vanadium aluminum arsenide (V2AlAs3) in Amm2, orthorhombic; r2SCAN+rVV10; ΔEf -0.52 eV per atom
indium molybdenum oxide (InMoO3) in P21/c, monoclinic; r²SCAN; ΔEf -1.81 eV per atom
Bi2YSbTe6 in Pm, monoclinic; r2SCAN+rVV10; ΔEf -0.57 eV per atom
gallium tin oxide (Ga2Sn2O5) in Pbcn, orthorhombic; r²SCAN; ΔEf -1.75 eV per atom
RuIrTaSe6 in Pmn21; r²SCAN; ΔEf -0.64 eV per atom
intermetallic NiIr5 in Pmmn, orthorhombic; r²SCAN; ΔEf 0.03 eV per atom
yttrium tungsten nitride (Y2WN4) in Fd-3m, cubic; r²SCAN; ΔEf -1.29 eV per atom
scandium gold phosphide (Sc2Au3P4) in P-1, triclinic; r2SCAN+rVV10; ΔEf -0.71 eV per atom
barium ruthenium oxide (Ba2RuO6) in P-1, triclinic; r²SCAN; ΔEf -1.92 eV per atom
Mg4Si2O7(OH)2·H2O in Imm2, orthorhombic; r2SCAN+rVV10; ΔEf -2.45 eV per atom
HfLaSbO5 in P21/c, monoclinic; r2SCAN+rVV10; ΔEf -3.03 eV per atom
SrTa2H7 in I41md; r²SCAN; ΔEf -0.32 eV per atom
intermetallic Zr3FeCo8Al4 in Pm-3m, cubic; r²SCAN; ΔEf -0.44 eV per atom
intermetallic Ru3Pd in R-3m, rhombohedral; r²SCAN; ΔEf 0.01 eV per atom
magnesium chromium arsenide (Mg5CrAs4) in P21/m, monoclinic; r2SCAN+rVV10; ΔEf -0.53 eV per atom
lithium nickel cobalt oxide (Li10Ni7Co3O20) in C2/m, monoclinic; r2SCAN+U; ΔEf -1.56 eV per atom
cobalt palladium tantalum selenide (Co2PdTa4Se12) in C2/m, monoclinic; r2SCAN+rVV10; ΔEf -0.77 eV per atom
La4AsO2 in P1; r2SCAN+rVV10; ΔEf -2.25 eV per atom
zinc chromium fluoride (ZnCrF4) in P-1, triclinic; r2SCAN+U; ΔEf -2.65 eV per atom
Nb2InSn in Cm; r²SCAN; ΔEf -0.13 eV per atom
ZrRuSb in F-43m; r²SCAN; ΔEf -0.66 eV per atom
N3H12Ta3Cl10 in R-3m, rhombohedral; r²SCAN; ΔEf -0.98 eV per atom
Ca3C3Te in Cmcm, orthorhombic; r2SCAN+rVV10; ΔEf -0.64 eV per atom
copper oxide (CuO) in C2/c, monoclinic; r2SCANh; ΔEf -0.77 eV per atom [lab value: CuO (monoclinic, C2/c): formation enthalpy -157.3 kJ/mol, or -0.8152 eV/atom]
zirconium aluminum antimonide (Zr2AlSb2) in P-4c2, tetragonal; r2SCAN+rVV10; ΔEf -0.14 eV per atom
PtBa2SiO6 in P41, tetragonal; r²SCAN; ΔEf -2.37 eV per atom
indium niobium oxide (In2NbO5) in Cc, monoclinic; r²SCAN; ΔEf -2.22 eV per atom
rhodium iridium sulfide (RhIr2S5) in P-1, triclinic; r2SCAN+rVV10; ΔEf -0.45 eV per atom
ruthenium aluminum silicide (RuAl2Si) in C2/m, monoclinic; r²SCAN; ΔEf -0.52 eV per atom
copper chromium vanadium sulfide (CuCr4VS8) in F-43m, cubic; r²SCAN; ΔEf -1.01 eV per atom
PmP2O6Br in C2/m; r2SCAN+rVV10; ΔEf -2.63 eV per atom
GeWTe3 in P-1, triclinic; r2SCAN+rVV10; ΔEf -0.08 eV per atom